Calculated properties

* dissociation of adsorbed MoO2Cl2 into adsorbed MoOCl2 and O on NH-precovered Mo(110) (7.1 NH per nm²), 1.12 nm² surface supercell: harmonic transition-state theory on rev-vdW-DF2 (remark: this method missed its lab check on clean surfaces' barriers; the layer has a lower arrangement that the search missed; the layer rearranges into a higher form than its reference, and a lower one may exist; the search may have missed a lower arrangement of the layer; may be too fast, as any rise to the separated fragments isn't counted) log10 of the reactive sticking coefficient at 300 °C, neglecting site blocking by the layer 0.0
* α-Al2O3, Os(Al), net spin moment: 1 μB for charge 0, 0 μB for charge -1: HSE06 total mass-weighted distortion ΔQ (0/-1) 1.23 amu^½ Å, largest atom displacement on changing charge state, 0/-1 0.08 Å
* gaseous Ir(hfac)(CO)⁻, anion of: carbonyl(hexafluoroacetylacetonato)iridium: ωB97M-V//ωB97X-D3(BJ) spin multiplicity of the ground state 2
* clean (0001) surface of ruthenium, C atom (in C12H13Ru; bonded to 2 H and 2 C; one of 2 alike) of reacted (benzene)(1,3-cyclohexadiene)ruthenium (split into C12H13Ru (on Ru) and H (on Ru)), coverage 0.99 × 10¹⁴ cm⁻²: r2SCAN ΔSCF on r2SCAN+rVV10 geometries (remark: not checked against measurements; other products may be lower) initial-state part of the C 1s shift (relative to C bonded to 2 H and 2 C in gaseous Ru(C6H6)(chd), after adding the adsorbate-free surface's work function) 1.91 eV
* clean m-HfO2(-111), surface Hf atom (bonded to 7 O, and to F of the adsorbate; 1.5 Å below the adsorbate-free surface's top heavy atom) beside reacted F2 (split into 2 × F (on Hf)), coverage 0.76 × 10¹⁴ cm⁻²: PBEsol ΔSCF on r2SCAN+rVV10 geometries (remark: its lab check passed, but had no case like this; other products may be lower; less sure for a transition metal in a compound) ΔBE(Hf 4f7/2) vs. the substrate peak -0.35 eV
* lone Ir ad-atom on Co(0001): RPBE shortest distance to an Co atom at the transition state of the lowest-barrier hop 2.32 Å, elevation above the unadsorbed surface's outermost atom at the activated state of the easiest hop 1.82 Å, Bader partial charge at the lowest-barrier hop's transition state -0.47 e, absolute value of the Hirshfeld-projected spin moment on the adatom, easiest-hop TS 1.45 μ_B
* yttrium-doped ZrO2 in the polar Pca2_1 phase, Y on 12.5% of cation sites with compensating V_O on 3.12% of O sites, single-domain (111) epitaxial film at +2% in-plane biaxial strain, single Zr28Y4O62 SQS, 1 ∥ long axis, 3 ∥ polarization defined relative to the fluorite phase: r2SCAN+rVV10 (remark: the polar phase is strongly distorted; a more distorted form of the stress-free polar phase is lower) clamped-ion elastic constant C33 402 GPa
* gaseous Se(OH)(OEt), name: ethoxo(hydroxo)selenium: ωB97X-D3(BJ) ZPE 2.325 eV
* polar orthorhombic (Pca21) HfO2 with Ba on 3.12% of the cation sites and compensating vacancies on 1.56% of the O sites, (111) film at +2% biaxial strain, one quasi-random Hf31BaO63 cell, uniform polarization reversal with the polar and spacer layers swapping roles: r2SCAN+rVV10 mean distance moved by the anions relative to the cations 0.505 Å, effective charge of an anion over its travel -1.93 e
* Sn-alloyed polar Pca2₁ HfO2 with Sn on 18.8% of cation sites, zero external stress, random alloy modelled by one Hf26Sn6O64 SQS: LDA mean static dielectric constant at fixed strain 21.1, ε11^S (static, a = long axis) 18.4, clamped static relative permittivity along b 22.6, κ along the polar axis c (static, fixed strain) 22.3
* gas-phase reaction Al(iPr-amd)Cl2 → Al(iPr-amd)Cl + Cl, iPr-amd: N,N'-diisopropylacetamidinate: PBE0-D3(BJ) (remark: not checked against measurements) ΔrH(298 K) 511.3 kJ mol⁻¹, reaction entropy at 298 K and 1 bar 139 J/(mol K)
* α-quartz SiO2 (P3221), N on O's site next to interstitial Cu, in its lowest form at each charge: r2SCAN (remark: the supercell may bias an open shell's anisotropy; not checked against measurements) minimum eigenvalue of the elastic dipole tensor P(q = +2), electron chemical potential at the VBM (positive for a defect that expands the host) -1.6 eV, P2 (principal elastic dipole components ordered P1 ≤ P2 ≤ P3, positive = expansive), q = +2, EF = E_VBM 2.0 eV, maximum eigenvalue of the elastic dipole tensor Pij for q = +2 and EF = E_VBM (positive = expansive) 3.4 eV
* amorphous In-Ga-Zn oxide (In:Ga:Zn = 1:1:2), Zn atom (bonded to 4 O; 3.92 Å from the defect) at an O vacancy (charge 0; the missing O was bonded to 2 In and 2 Zn; nearest metals Zn at 1.7 Å, In at 1.8 Å, In at 2.5 Å, Zn at 2.6 Å and Zn at 3.5 Å): HSE06 on r2SCAN geometries (remark: such values missed their lab check; a learned potential made the glass) ⁶⁷Zn quadrupole coupling constant (C_Q) 20.5 MHz
* amorphous In-Ga-Zn-O (In:Ga:Zn = 4:2:3), In atom (bonded to 4 O at 2.04 to 2.15 Å), quenched structure 4, no defects: HSE06 on r2SCAN geometries (remark: such values missed their lab check, which had only other elements; a learned potential made the glass) ¹¹⁵In NMR quadrupolar coupling parameter C_Q -226 MHz
* amorphous indium-gallium oxide (1:1 In:Ga), O atom (bonded to 2 In and 1 Ga; 2.73 Å from the defect) at interstitial H (charge +1; as a hydroxyl; nearest metals In at 2.7 Å, In at 2.7 Å, Ga at 2.8 Å, In at 2.8 Å and In at 2.9 Å): LAK on r2SCAN geometries (remark: such values missed their lab check; a learned potential made the glass; includes a lasting rearrangement of the glass) C_Q (e²qQ/h) of ¹⁷O 4.67 MHz
* bare Cu(111), Sn atom (bonded to 3 Cu of the surface) of reacted SnI4 (split into I2Sn (on Cu) and 2 × I (on Cu)), coverage 1.14 per nm²: r2SCAN ΔSCF on r2SCAN+rVV10 geometries (remark: not checked against measurements; other products may be lower) shift in Sn 3d5/2 core ionisation energy (binding energy plus adsorbate-free surface work function) relative to tin attached to 4 I in SnI4 gas -3.39 eV, initial-state component of the Sn 3d5/2 XPS chemical shift with respect to Sn coordinated by 4 I in gaseous SnI4, after addition of the adsorbate-free substrate's work function -1.00 eV, final-state (FS) term of the Sn 3d5/2 CLS (ref. Sn bound to 4 I in SnI4 gas, adsorbate-free surface WF added) -2.39 eV
* amorphous form of InGaZnO4, Ga atom (bonded to 4 O; 2.43 Å from the defect) at an O vacancy (charge +2; the missing O was bonded to 1 In, 1 Ga and 1 Zn; nearest metals In at 2.2 Å, Ga at 2.4 Å, Zn at 2.7 Å, Zn at 2.8 Å and In at 3.2 Å): HSE06 on r2SCAN geometries (remark: such values missed their lab check; a learned potential made the glass) ⁷¹Ga QCC (C_Q) -21.5 MHz
* monoclinic P21/c Hf0.5Zr0.5O2 with 6.25% cation-site Cr doping and 1.56% of O sites vacant for charge compensation, zero external stress, random alloy modelled by one Hf15Zr15Cr2O63 SQS: r2SCAN (remark: not checked against measurements) tr(ε∞)/3 4.72
* two-atom system of uncharged Li and Mg in free space, head-on approach along the lowest potential curve found, at the stated c.m. energy: scalar-relativistic ωB97M-V (remark: not checked against measurements) minimum approach distance at an energy of 1000 eV 0.1892 Å, minimum approach distance at an energy of 3000 eV 0.0980 Å
* an isolated pair of neutral Tl atoms, lowest electronic state found, classical scattering by the repulsive part of the potential, by centre-of-mass energy: scalar-relativistic Hartree-Fock (remark: not checked against measurements) σMT(E = 100 eV) 6.38 Å², σMT(E = 300 eV) 4.26 Å², σMT(E = 1000 eV) 2.49 Å², σMT(E = 3000 eV) 1.43 Å²
* gas-phase reaction SiMe3(CF3) → SiMe2(CF3) + Me: a collision-limit estimate on ωB97M(2)//PBE0-D3(BJ) (remark: not checked against measurements) log10 of an upper bound on the high-pressure rate constant in s⁻¹ at 200 °C -25.0, log10 of an upper bound on the high-pressure rate constant in s⁻¹ at 300 °C -17.3, log10 of an upper bound on the high-pressure rate constant in s⁻¹ at 400 °C -11.9
* amorphous In-Ga-Zn-O (In:Ga:Zn = 3:1:2), O atom (bonded to 3 In and 1 Zn; 3.21 Å from the defect) at interstitial H (charge +1; as a hydroxyl; nearest metals Zn at 2.3 Å, Ga at 2.4 Å, Zn at 2.7 Å, In at 2.8 Å and Ga at 2.9 Å): HSE06 on r2SCAN geometries (remark: such values missed their lab check; a learned potential made the glass) C_Q (e²qQ/h) of ¹⁷O 2.10 MHz
* polar orthorhombic (Pca21) HfO2 with Al on 6.25% of the cation sites, Ce on 3.12% of the cation sites and compensating vacancies on 1.56% of the O sites, stress-free, one quasi-random Hf29Al2CeO63 cell, single domain, axis 1 the long one and 3 along the polarization as counted from fluorite: PBEsol (remark: not checked against measurements) C44 81 GPa, C55 65 GPa, C66 111 GPa
* 4H-SiC(0001) with one OH bonded to every surface silicon atom, etch step (*C)3Si(OH) + HF(g) + H2O(g) → (*C)3SiF + H2O(g) + H2O(g) (HF replacing OH, with H2O as the proton's relay), 0.98 nm² supercell: transition-state theory on RPBE//r2SCAN+rVV10 (remark: r2SCAN+rVV10 missed its lab check on barriers; on the hexagonally stacked one of this polytype's two terraces) log10 of the rate constant in s⁻¹ for reaction from the adsorbed state at 25 °C -27.1, log10 of the rate constant in s⁻¹ for reaction from the adsorbed state at 250 °C -10.9
* amorphous In-Ga-Zn oxide (In:Ga:Zn = 5:1:6), In atom (bonded to 6 O at 2.11 to 2.32 Å), defect-free, quenched sample 4: LAK on r2SCAN geometries (remark: such values missed their lab check, which had only other elements; a learned potential made the glass) ¹¹⁵In NMR quadrupolar coupling parameter C_Q -195 MHz
* gas-phase dissociative ionization e⁻ + Sn(allyl)Cl3 → SnCl3⁺ + allyl + 2 e⁻: PBE0-D3(BJ)//ωB97X-D3(BJ) (remark: not checked against measurements) thermochemical onset at 0 K 10.80 eV
* tantalum selenide (TaSe3) (P21/m), relaxed using the r2SCAN functional, b the shortest axis and c the longest: PBEsol + Boltzmann transport with a constant mean free path (remark: the same calculation in r2SCAN missed its lab check; without dispersion, so weakly bound layers or chains may lie too far apart; the mean Hall coefficient's sign depends on the scattering that is assumed; so anisotropic that a polycrystal's value can lie far from the mean) directionally averaged low-field Hall coefficient R0 at T = 295 K 43.8 ×10⁻¹⁰ m³/C
* cyclic fragment cyclo[CH2CH2CH2CHCHCH] adsorbed on Si-terminated MoSi2(112) in its tetragonal form: r2SCAN+rVV10//rev-vdW-DF2 (remark: the same calculation in rev-vdW-DF2 missed its lab check) ΔE_form (ref. CH4(g) and H2(g)) 4.93 eV
* clean 2×1-reconstructed Si(001) surface containing rebonded SB steps, reaction Si2H6(g) → Si2H5* + H* (dissociative adsorption) at two neighbouring rebonded atoms at a step's foot (bare Si and bare Si), surface cell area 4.73 nm²: r2SCAN+rVV10 (remark: this method missed its lab check on barriers; the steps were kept buckled, though a level form with spins is lower in some methods) ΔETS with reactants at infinite separation as reference -0.53 eV
* bare TiN(100), reaction [C4H9O3P]H* + MoOCl4 → [C4H9O3P]MoOCl3* + HCl at a full inhibitor layer of butylphosphonic acid (bound by BuPO3H2 → PC4H10O3* + ½ H2; 5.6 per nm²), 1.78 nm² cell, gas at 10 Pa: transition-state theory on optB88-vdW//r2SCAN+rVV10 (remark: not checked against measurements; each molecule is taken to wait as the bound ion; from a constrained structure, not a true saddle; its electronic state is in doubt; the adsorbed precursor is ionized, so this holds only at about one per cell; with estimated vibrations) log10(k/s⁻¹) from the adsorbed state at 400 °C -37.2
* diamond(100)-(2×1), with one H on each dimer atom, band of the bend of CH bonded to three C (the lower in wavenumber of 2 such; 8 modes per cell), 1.0 nm² supercell: r2SCAN+rVV10 (remark: not checked against measurements; less sure, as it couples to atoms that were held) IR intensity per cell from the dynamic dipole normal to the surface 9.5 km/mol
* gallium nitride (GaN) (P63mc), Te solute atom at an N lattice site near the I2 SF on (0001), defect charge of +1: r2SCAN (remark: not checked against measurements) dopant segregation energy at the site closest to the fault plane, taken from the side of the polar fault with the lower dopant energy, negative values meaning segregation is favored -0.034 eV, minimum segregation energy over sites near the planar fault, for the side of the polar fault on which the defect has the lower energy, negative if bound to the fault -0.048 eV